{"formula": "second saddle point along the reaction path for Si–O bond rupture by HF in water-solvated Si(OSiH3)F2-OSiH3 (cluster model for SiO2)", "case": "2 further explicit waters, etchant at 1 mol/L, associative path; at this point: H transfer", "xc": "ωB97M-V/SMD//B3LYP-D4", "Wiberg index of the scissile Si–O bond to the leaving group": 0.47, "net atomic charge of the silicon centre from intrinsic atomic orbitals [e]": 2.02, "leaving O atom charge (IAO) [e]": -0.91}
{"formula": "third intermediate in the aqueous cleavage of the Si-O bond of SiF3-OB(OH)3⁻ (a cluster model of borosilicate glass) by HF with H3O⁺", "case": "3 further explicit waters, etchant at 1 mol/L, its parts already together, associative path; at this point: adduct", "xc": "ωB97M-V/SMD//B3LYP-D4", "Wiberg index of the scissile Si–O bond to the leaving group": 0.41, "net atomic charge of the silicon centre from intrinsic atomic orbitals [e]": 2.00, "leaving O atom charge (IAO) [e]": -0.71}
{"formula": "fourth transition state in the aqueous cleavage of the Si-O bond of Si(CH(CH3)2)(OH)2-OSiH3 (a cluster model of a low-k film or a silane's monolayer) by HF with H3O⁺", "case": "3 further explicit waters, etchant at 1 mol/L, its parts already together, associative path; at this point: Si-O breaks", "xc": "ωB97M-V/SMD//B3LYP-D4", "Wiberg index of the scissile Si–O bond to the leaving group": 0.19, "net atomic charge of the silicon centre from intrinsic atomic orbitals [e]": 1.83, "leaving O atom charge (IAO) [e]": -0.86}
{"formula": "second intermediate in the aqueous cleavage of the Si-O bond of SiF2-O in the ring SiF2O(SiH2O)3 (a cluster model of SiO2) by water (helped by H3PO4)", "case": "3 further explicit waters, etchant at 1 mol/L, associative path; at this point: adduct", "xc": "ωB97M-V/SMD//B3LYP-D4", "Wiberg index of the scissile Si–O bond to the leaving group": 0.63, "net atomic charge of the silicon centre from intrinsic atomic orbitals [e]": 1.95, "leaving O atom charge (IAO) [e]": -0.99}
{"formula": "third intermediate in the aqueous cleavage of the Si-O bond of SiF3-OSiH3 (a cluster model of SiO2) by NH3", "case": "3 further explicit waters, etchant at 1 mol/L, associative path; at this point: adduct", "xc": "ωB97M-V/SMD//B3LYP-D4", "Wiberg index of the scissile Si–O bond to the leaving group": 0.37, "net atomic charge of the silicon centre from intrinsic atomic orbitals [e]": 1.94, "leaving O atom charge (IAO) [e]": -0.85, "Wiberg bond index of the newly formed Si–N bond": 0.45}
{"formula": "the fifth transition state in the aqueous cleavage of the Si-O bond of Si(OH)F2-OSiH3 (a cluster model of SiO2) by F⁻", "case": "6 further explicit waters, etchant at 1 mol/L, associative path; at this point: Si-O breaks", "xc": "ωB97M-V/SMD//B3LYP-D4", "Wiberg index of the scissile Si–O bond to the leaving group": 0.14, "net atomic charge of the silicon centre from intrinsic atomic orbitals [e]": 1.97, "leaving O atom charge (IAO) [e]": -0.89}
{"formula": "the second transition state in the aqueous cleavage of the Si-O bond of SiF3-OSi(NH2)3 (a cluster model of silicon oxynitride) by acid hydrolysis with H3O⁺", "case": "3 further explicit waters, etchant at 1 mol/L, associative path; at this point: H transfer", "xc": "ωB97M-V/SMD//B3LYP-D4", "Wiberg index of the scissile Si–O bond to the leaving group": 0.66, "net atomic charge of the silicon centre from intrinsic atomic orbitals [e]": 2.02, "leaving O atom charge (IAO) [e]": -1.02}
{"formula": "intermediate in the aqueous cleavage of the Si-O bond of Si(CH3)(OH)2-OSiH3 (a cluster model of a low-k organosilicate) by water (helped by NH3)", "case": "3 further explicit waters, etchant at 1 mol/L, associative path; at this point: adduct", "xc": "ωB97M-V/SMD//B3LYP-D4", "Wiberg index of the scissile Si–O bond to the leaving group": 0.46, "net atomic charge of the silicon centre from intrinsic atomic orbitals [e]": 1.76, "leaving O atom charge (IAO) [e]": -1.02}